Calculated properties

| formula | space group | system | method | result | lab value |
|---|---|---|---|---|---|
| Co | Fm-3m | (111) surface, 10.0 Å film | PBEsol+SOC | electron work function 5.2 eV | Co (fcc, Fm-3m): work function = 5 eV |
| CHf3N5Zr3 | No. 25 | neutral N vacancy defect (site 5 of 5), supercell size: 24 atoms, reference: pure elements | DFT-PBEsol | formation energy 3.3 eV | - |